1. AgFeSe₂ (No. 122), on the lattice of AgFeS2: DFT-LDA net magnetization 0.00 μB per atom
2. HfPd₂Sn (No. 225), on the lattice of LiPd2Sn: r²SCAN mean nearest-neighbour distance 2.726 angstrom, average distance from the Hf site to its 8 nearest neighbors 2.726 angstrom
3. zinc-blende CdTe, +3% shear strain between [001] and [110]: MS-B86bl E(ε) − E(0) 2.006 meV atom⁻¹, shear stress τ 0.601 GPa
4. GeSnSSe (No. 8): GGA-PBEsol (remark: without LO-TO splitting) highest Γ-point phonon frequency 277 cm-1